BFCl2 in Cmcm, at 1.5 GPa by HSE06+D3 => lattice parameter a 5.865 Å, unit-cell parameter b 5.256 Å, lattice parameter c 10.56 Å, crystal density 2.055 g/cm3, average distance from each atom to its closest neighbor 1.523 Å, shortest B nearest-neighbour distance 1.319 Å